When Y2PdMn3Sn4 in P-4m2, tetragonal is calculated with r2SCAN (remark: doubtful: two programs disagree under PBEsol), the density ρ is 6.836 g/cm³.
We ran r2SCAN on BaCdZn2 in R3m, rhombohedral and found that its density ρ is 5.873 g/cm³, its nearest-neighbor distance averaged over all atoms is 2.888 Å, its lattice constant a is 4.524 Å, its c is 18.21 Å and its mean bond length between the Cd site and its 6 nearest neighbours is 2.797 Å.
In experiments on unstrained KZnF3 (cubic perovskite, Pm-3m), the density is 4.024 g/cm³ (295 K, X-ray density). When perovskite KZnF3 in Pm-3m (-1.2% biaxial strain in the (110) plane) is calculated with PBEsol, the density ρ is 4.065 g/cm³, the nearest-neighbor distance averaged over all atoms is 2.180 Å, the shortest K nearest-neighbour distance is 2.835 Å, the longest K–X distance (X = first-shell neighbor) is 2.901 Å and the ε⊥ (normal to the (110) plane) is 1.095 %.
We ran r2SCAN on AuGa4Sb in R-3m, rhombohedral and found that its density ρ is 7.560 g/cm³, its nearest-neighbor distance averaged over all atoms is 2.667 Å, its lattice constant a is 4.347 Å, its c is 24.06 Å and its average first-shell bond length around the Ga site is 2.836 Å.
We ran r2SCAN on Cu3Au-type TiPt3 (-1% [110] uniaxial strain) and found that its density ρ is 17.46 g/cm³, its nearest-neighbor distance averaged over all atoms is 2.747 Å, its shortest Pt nearest-neighbour distance is 2.747 Å, its longest Pt–X distance (X = first-shell neighbor) is 2.778 Å and its average transverse strain is 0.296 %.
We ran PBEsol on Ag3CuSn2 in Amm2, orthorhombic and found that its density ρ is 9.507 g/cm³, its nearest-neighbor distance averaged over all atoms is 2.835 Å, its lattice constant a is 4.553 Å, its b-axis lattice constant is 3.211 Å, its c is 14.92 Å and its mean bond length between the Sn site and its 12 nearest neighbours is 2.964 Å.
When TiHf2S3Se3 in R3, rhombohedral is calculated with r2SCAN+rVV10, the density ρ is 5.991 g/cm³, the nearest-neighbor distance averaged over all atoms is 2.510 Å, the lattice constant a is 6.274 Å, the c is 18.00 Å and the mean bond length between the Hf site and its 6 nearest neighbours is 2.591 Å.
When Cd2Mg5S4Se3 in R3m, rhombohedral is calculated with r2SCAN, the density ρ is 3.391 g/cm³, the nearest-neighbor distance averaged over all atoms is 2.507 Å, the lattice constant a is 4.133 Å, the c is 70.67 Å and the mean bond length between the Cd site and its 4 nearest neighbours is 2.568 Å.
We ran PBEsol on TiPt2CoGe2 in P-6m2, hexagonal and found that its density ρ is 12.48 g/cm³, its nearest-neighbor distance averaged over all atoms is 2.542 Å, its lattice constant a is 4.314 Å, its c is 5.303 Å and its mean bond length between the Ti site and its 3 nearest neighbours is 2.490 Å.
We ran r2SCAN on Ba3Cd4Ge2 in C2/m, monoclinic and found that its density ρ is 5.888 g/cm³, its nearest-neighbor distance averaged over all atoms is 3.028 Å, its lattice constant a is 12.59 Å, its b-axis lattice constant is 4.805 Å, its c is 9.686 Å and its β angle of the conventional unit cell is 104.2 deg.
When Ni6ZnIn in P-6m2, hexagonal is calculated with r2SCAN, the density ρ is 9.256 g/cm³, the nearest-neighbor distance averaged over all atoms is 2.495 Å, the lattice constant a is 5.167 Å, the c is 4.131 Å and the mean bond length between the In site and its 12 nearest neighbours is 2.593 Å.
When Ir3Ru4 in Imm2, orthorhombic is calculated with r2SCAN, the density ρ is 16.85 g/cm³, the nearest-neighbor distance averaged over all atoms is 2.667 Å, the lattice constant a is 2.691 Å, the b-axis lattice constant is 3.809 Å, the c is 18.87 Å and the mean bond length between the Ru site and its 12 nearest neighbours is 2.688 Å.
When Hf5Pb in Cmmm, orthorhombic is calculated with r2SCAN, the density ρ is 13.59 g/cm³, the nearest-neighbor distance averaged over all atoms is 3.075 Å, the lattice constant a is 4.387 Å, the b-axis lattice constant is 14.21 Å, the c is 4.310 Å and the average first-shell bond length around the Hf site is 3.298 Å.
When In3Ga2Sb2As3 in Cm, monoclinic is calculated with r2SCAN, the density ρ is 5.533 g/cm³, the nearest-neighbor distance averaged over all atoms is 2.577 Å, the lattice constant a is 14.27 Å, the b-axis lattice constant is 4.325 Å, the c is 10.61 Å and the β angle of the conventional unit cell is 119.2 deg.
In experiments on U3O8 (orthorhombic, Amm2), the density is 8.39 g/cm³ (theoretical density). We ran PBEsol on triuranium octoxide in Cmmm, orthorhombic (C222 before optimization) and found that its density ρ is 8.516 g/cm³, its nearest-neighbor distance averaged over all atoms is 2.088 Å, its lattice constant a is 6.934 Å, its b-axis lattice constant is 11.48 Å, its c is 4.125 Å and its minimum pair distance r_min around U sites is 2.062 Å.
When C18H4F4N4O4 in P-1, triclinic is calculated with HSE06+D3, the density ρ is 1.802 g/cm³, the nearest-neighbor distance averaged over all atoms is 1.270 Å, the lattice constant a is 4.232 Å, the b-axis lattice constant is 6.091 Å, the c is 15.19 Å and the mean bond length between the O site and its 2 nearest neighbours is 1.368 Å.
When SnReMoS6 in P3m1, trigonal is calculated with r2SCAN+rVV10, the density ρ is 5.598 g/cm³, the nearest-neighbor distance averaged over all atoms is 2.458 Å, the lattice constant a is 3.428 Å, the c is 17.30 Å and the mean bond length between the Re site and its 6 nearest neighbours is 2.412 Å.
When YNaGe2S4 in P2/m, monoclinic is calculated with HSE06, the density ρ is 3.791 g/cm³, the nearest-neighbor distance averaged over all atoms is 2.719 Å, the lattice constant a is 6.709 Å, the b-axis lattice constant is 3.905 Å, the c is 6.794 Å and the β angle of the conventional unit cell is 108.5 deg.
In the lab, WP2 (phase not stated) shows a density of 9.17 g/cm³ (X-ray). We ran r2SCAN on WP2 in I4/mcm and found that its density ρ is 9.333 g/cm³, its nearest-neighbor distance averaged over all atoms is 2.339 Å, its lattice constant a is 5.562 Å, its c is 5.654 Å and its mean bond length between the P site and its 5 nearest neighbours is 2.499 Å.
We ran PBEsol on Fe4GaAl5 in P4/mmm, tetragonal (AFM, alternating (100) planes) and found that its density ρ is 5.806 g/cm³ and its nearest-neighbor distance averaged over all atoms is 2.469 Å.
We ran PBEsol on HgCd2S2Se in I4mm, tetragonal and found that its density ρ is 7.534 g/cm³, its nearest-neighbor distance averaged over all atoms is 2.715 Å, its lattice constant a is 3.887 Å, its c is 16.59 Å and its mean bond length between the Hg site and its 6 nearest neighbours is 2.763 Å.
When L12 Fe3Ge (-1% [001] uniaxial strain) is calculated with PBEsol, the density ρ is 8.675 g/cm³, the nearest-neighbor distance averaged over all atoms is 2.527 Å, the shortest Ge nearest-neighbour distance is 2.527 Å, the longest Ge–X distance (X = first-shell neighbor) is 2.545 Å and the average transverse strain is 0.436 %.
When Ag12Sn2BiPb in I4/mmm is calculated with r2SCAN, the density ρ is 10.35 g/cm³, the nearest-neighbor distance averaged over all atoms is 2.962 Å, the lattice constant a is 6.111 Å, the c is 16.73 Å and the mean bond length between the Pb site and its 12 nearest neighbours is 3.060 Å.
We ran PBEsol on KCaPO4 in P2_1/c, monoclinic and found that its density ρ is 2.464 g/cm³, its nearest-neighbor distance averaged over all atoms is 1.805 Å, its lattice constant a is 8.692 Å, its b-axis lattice constant is 5.197 Å, its c is 20.79 Å and its β angle of the conventional unit cell is 91.36 deg.